Calculated properties

| compound | space group | case | method | remark | result |
|---|---|---|---|---|---|
| flake-C13 adsorbed on Mo(110) | - | flake-C13: three fused rings of six bare carbon atoms, around one that they share | rev-vdW-DF2 | - | Bader charge on the adsorbate (net) -4.67 e; work-function difference between the surface with and without the adsorbate, one adsorbate per 1.75 nm² 0.02 eV; ω_max of the adsorbate (harmonic) 1205 cm⁻¹ |
| the aqueous cleavage of the Si-O bond of Si(OH)F2-OSiH3 (a cluster model of SiO2) by OH⁻ with N(CH3)4⁺ | - | 3 further explicit waters, etchant at 1 mol/L, its parts already together, an alternative to the lowest path found, associative path | r2SCAN-D4/SMD//B3LYP-D4 | this method missed its lab check | Gibbs free energy barrier at 25 °C (largest rise from the reactants or any preceding minimum) 49.7 kJ/mol |
| a (100) superlattice of rutile TiO2 and SiO2 | - | 1 and 3 cation planes in turn, stress-free, space group P2/m, the ideal rutile cell's axes, single domain at 0 K and fixed strain | DFT (LDA) | the same calculation in r2SCAN+rVV10 missed its lab check; undoped rutile TiO2 comes out much too soft | isotropic average of the static dielectric tensor 42.4; static k value (out of plane) 15.4; static dielectric constant along a 15.4; static permittivity ε_b 16.7; c-axis static κ 95.1 |
| the gas-phase protolysis SiH2Cl2 + (CH3)3CNH2 → SiH2ClNHC(CH3)3 + HCl | - | - | transition-state theory with Eckart tunneling on ωB97M-V//ωB97X-D3(BJ) | this method missed its lab check on rates | log10(k_∞/k_coll) at 100 °C -8.2; log10(k_∞/k_coll) at 200 °C -7.7; log10(k_∞/k_coll) at 300 °C -7.4; log10(k_∞/k_coll) at 400 °C -7.2 |
| TiSi2 | Fddd | Zr on Ti's site at the stacking fault on (001), with a shift of 1/4[110], axes b < a < c | RPBE on r2SCAN geometries | not checked against measurements | E_seg at the site nearest the fault plane, negative for binding -0.043 eV; segregation energy at the lowest-energy site near the fault (negative = bound) -0.063 eV |
| free pair of neutral cadmium and xenon atoms | - | head-on approach along the lowest potential curve found, at the stated c.m. energy | scalar-relativistic ωB97M-V | not checked against measurements | r_min at 1000 eV 0.734 angstrom; r_min at 3000 eV 0.529 angstrom |
| zincblende gallium(III) arsenide | F-43m | H interstitial (H_i), net charge +1 per defect, number density 1 x 10^20/cm^3, scattering by free charge carriers excluded | r2SCAN + T-matrix and Boltzmann transport | this method missed its lab check on dopants that give free carriers; the defect's scattering is probably a little low; rough, as an atom is too loosely held to be harmonic | κ_L reduction at room temperature 36 %; increase in thermal resistivity at room temperature 13 m K/kW |
| amorphous InGaZnO_x (In/Ga/Zn molar ratio 2/3/1) | - | O atom (of a hydroxyl; neighbours Ga at 1.88 Å (which has 5 O), In at 2.21 Å (6 O); H at 0.971 Å; 0.97 Å from the defect) at interstitial H (charge +1; as a hydroxyl; nearest metals Ga at 2.4 Å, In at 2.4 Å, Zn at 2.5 Å, Ga at 2.6 Å and Ga at 2.9 Å) | HSE06 ΔSCF on r2SCAN geometries | a learned potential made the glass; without the cell's charged background, about 0.2 eV higher per unit of positive charge | O 1s core-level shift (CLS) from the mean O binding energy in the pristine film 1.80 eV |